- In6AlSb7 (Cm), In-site Pb (PbIn) (site 4 of 6), substitution level 1/18: PBEsol (remark: doubtful) total spin magnetic moment of the cell 0.347 μ_B, largest local spin magnetic moment μ_spin 0.030 μ_B
- IrCuS3 (C2/m): PBEsol mean atomic volume 16.6 Å3/atom
- SnSi7C2Ge6 (Imm2), neutral Sn-on-Si antisite (next to 2 C and 2 Ge), 32-atom cell: HISS electronic density of states near the Fermi level (within about 0.4 eV) 0.106 states/eV per atom
- Sc2Mn3Zn2Cd2 (Fmm2): SevenNet-0 (machine-learned potential) mean atomic volume 16.4 Å3/atom
- Sc2Te3 (Fddd), (001) surface, 18.2 Å film: HSE06 average nearest-neighbor distance 2.866 Å, distance between the top and bottom atomic planes of the slab 16.68 Å, shortest interatomic distance 2.777 Å
- Mg2CrAl3S8 (R-3m), neutral vacant Mg site (VMg), 28-atom supercell: TM total spin magnetic moment of the cell 4 μ_B, largest local spin magnetic moment μ_spin 2.850 μ_B
- Ge2C (I-4m2), (100) surface, 5.2 Å film: PBEsol surface energy 1.38 J/m^2
- Cs2CaClI3 (Immm), (010) face, 12.1 Å thin film: HSE06 E_vac − E_CBM 1.44 eV
- Cu3Ge (P63/mmc), neutral N in an interstitial position (N_i), 24-atom supercell: r2SCAN electronic density of states near the Fermi level (within about 0.4 eV) 0.280 states/eV per atom
- Ta5Nb4Pd (P4/mmm), (110) surface, 9.3 Å film: PBEsol WF 4.68 eV
- Ag3AsSe4 (P-43m), neutral Ag-on-Se antisite (AgSe), 32-atom cell, μi = μi(pure element): r²SCAN-L (remark: doubtful: it includes the strain energy of another functional's geometry) formation energy E_f 0.83 eV
- SrGeN2 (I-42d): PBEsol (remark: without LO-TO splitting) ω_max(Γ) 773 1/cm
- Sc4InGa3N8 (P3m1), neutral vacant N site (VN) (site 3 of 8), 48-atom supercell: r2SCAN (remark: doubtful: the moment doesn't fit the electron count, so bands are partly filled on this k-mesh) total spin magnetic moment of the cell 0.846 μ_B, largest local spin magnetic moment μ_spin 0.067 μ_B
- SrAgIn2 (R-3m): PBEsol (remark: without LO-TO splitting) ω_max(Γ) 153 1/cm
- Hf2TiCrN4 (I-4m2), (100) face, 10.9 Å thin film: r²SCAN+rVV10 magnetic moment 0.35 μB/atom
- BaRu2Ge2 (Fddd), (010) face, 7.9 Å thin film: HSE06 electronic density of states near the Fermi level (within about 0.2 eV) 0.436 states/eV per atom